Computed values

crystal & space group & case & method & result & experiment \\
\hline
trigonal calcium hexafluorosilicate & P312 & - & DFT (r2SCAN) & heat of formation -3.76 eV per atom & CaSiF6 (tetragonal): formation enthalpy -2824 kJ/mol, or -3.659 eV/atom (298.15 K) \\
monoclinic Cu$_{2}$S$_{5}$ & P2$_{1}$, No. 4 & - & r2SCAN+rVV10 & heat of formation -0.08 eV per atom & - \\
LiBiCu2O4 & P4/mmm & - & r2SCAN+rVV10 & magnetic moment 0.00 μB per atom & - \\
monoclinic KV$_{2}$O$_{4}$ & C2/m, No. 12 & double counting: following, kelvin: 600 & PBEsol+DMFT at 600 K, paramagnetic & E$_{g}$ (DMFT, paramagnetic) 0.0 eV; mass enhancement m*/m from DFT+DMFT 4.7; coefficient of the T-linear electronic heat capacity per formula unit in DMFT 174.4 mJ/(mol K²); max. long-lived local moment m$_{z}$ (DMFT, PM phase) 1.4 Bohr magnetons; maximum DMFT instantaneous local moment √⟨m_z²⟩ 1.83 Bohr magnetons & - \\